amorphous InGaZnO4, Ga atom (bonded to 4 O at 1.80 to 1.89 Å), defect-free, quenched sample 6 | LAK on r2SCAN geometries (remark: such values missed their lab check; a learned potential made the glass) | ⁷¹Ga quadrupole coupling C_Q (eQV_zz/h) -18.4 MHz